Compound	Case	Theory	Remark	Result
tetragonal (P42/nmc) Hf0.25Zr0.75O2 with Y on 6.25% of the cation sites and compensating vacancies on 1.56% of the O sites	stress-free, one quasi-random Zr23Hf7Y2O63 cell	HSE	the same calculation in r2SCAN+rVV10 missed its lab check	mean static k value at fixed strain 47.9; smallest principal value of ε<sub>r</sub>^S (static) 20.9; intermediate principal clamped static permittivity ε^S 57.6; largest principal low-frequency dielectric constant, clamped (fixed strain) 65.2
polar ZrO<sub>2</sub> (Pca2_1, No. 29) with 12.5% Al occupancy of the cation positions, the dopants grouped on adjoining sites and 3.12% of the O positions left empty to compensate	Zr<sub>28</sub>Al<sub>4</sub>O<sub>62</sub> supercell, zero stress	DFT-LDA	-	mean static k value at fixed strain 27.4; static dielectric constant for E ∥ a (long axis), clamped cell 20.6; clamped static relative permittivity along b 27.1; static dielectric constant parallel to the polarization axis c at constant strain 34.4
t-HfO<sub>2</sub>:Ag (P42/nmc) with 6.25% Ag on the cation sublattice and 4.69% charge-compensating V_O on the O sublattice	zero external stress, random alloy modelled by one Hf<sub>30</sub>Ag<sub>2</sub>O<sub>61</sub> SQS	DFT-LDA	the same calculation in r2SCAN+rVV10 missed its lab check; the tetragonal cell is distorted, and is tetragonal only on average	mean static k value at fixed strain 25.5; smallest principal value of ε<sub>r</sub>^S (static) 22.9; intermediate principal clamped static permittivity ε^S 23.7; largest principal low-frequency dielectric constant, clamped (fixed strain) 30.1
P42/nmc tetragonal Hf<sub>0.5</sub>Zr<sub>0.5</sub>O<sub>2</sub> containing 6.25% tin on the metal sites	epitaxial constraint: polar phase (111), biaxial strain +2%, orientation of lowest energy for this phase, 1 SQS, Hf<sub>15</sub>Zr<sub>15</sub>Sn<sub>2</sub>O<sub>64</sub>	r²SCAN+rVV10	this method missed its lab check; the tetragonal cell is distorted, and is tetragonal only on average	mean static k value at fixed strain 39.7; zero-frequency out-of-plane permittivity, strain-clamped, with the fourfold axis roughly 55° from the film normal 27.4; smallest principal value of ε<sub>r</sub>^S (static) 17.6; intermediate principal clamped static permittivity ε^S 33.2; largest principal low-frequency dielectric constant, clamped (fixed strain) 68.4